Calculations on RhPtAgAl in F$\bar{4}$3m, #216 with LAK yield a density of states within about 0.2 eV of the Fermi level of 0.580 states/eV per atom and a mean Fermi velocity of 4.584 10⁵ m/s.
Calculations on RbErS$_{2}$ in R$\bar{3}$m, #166 (under an applied pressure of 4 GPa) with PBEsol yield a net moment of 0.75 μB/atom.
With HSE03, we obtain for Ti2TaC in P63/mmc a volume of 14.2 Å³/atom.
Calculations on MgSn$_{5}$Se$_{6}$ in C2/m, #12 (under +3.6% shear between [100] and [010]) with MACE-MPA-0 (machine-learned potential) yield an energy relative to the unstrained cell of 2.050 meV/atom and a shear stress of 0.676 GPa.
With SevenNet-0 (machine-learned potential), we obtain for K$_{2}$LiTiCl$_{6}$ in P$\bar{3}$m1, #164 an energy of formation of -1.88 eV/atom.
Calculations on Co7Ni in Fm-3m with EAM (force field) yield a lowest optical phonon at the zone centre (negative if imaginary) of 127.6 cm⁻¹.
Calculations on Sn$_{2}$PbBi$_{2}$ in I4/mmm, #139 with PBEsol yield a volume of 30.8 Å³/atom.
With r2SCAN, we obtain for ZrTi2N in Cmmm a bulk modulus of 149 GPa.
Calculations on NiCoSn$_{4}$ in I422, #97 with WC yield a density of states within about 0.2 eV of the Fermi level of 0.460 states/eV per atom.
Calculations on Cd$_{5}$Mg$_{2}$Se$_{2}$Te$_{5}$ in R3m, #160 with SevenNet-l3i5+D3(BJ) (machine-learned potential) yield a bulk modulus of 40 GPa.
Calculations on Al$_{4}$CN$_{2}$S in I$\bar{4}$2m, #121 with PBEsol yield a volume of 12.6 Å³/atom.
Calculations on MnCu3Te4 in P-43m with r2SCAN (remark: doubtful) yield a volume of 24.8 Å³/atom.
Calculations on PtPdSi$_{2}$ in P2$_{1}$/m, #11 with MACE-MPA-0 (machine-learned potential) yield an energy of formation of -0.63 eV/atom.
Calculations on CaLiSb$_{2}$ in I4/mmm, #139 (fixed CaMgSb$_{2}$ cell) with r2SCAN yield a calculated band gap of 0.00 eV.
With PBEsol, we obtain for CuHf in Pm$\bar{3}$m, #221 a density of states within about 0.2 eV of the Fermi level of 1.430 states/eV per atom and a mean Fermi velocity of 2.684 10⁵ m/s.
With PBEsol, we obtain for PtCu$_{5}$ in C2/m, #12 a volume of 12.1 Å³/atom.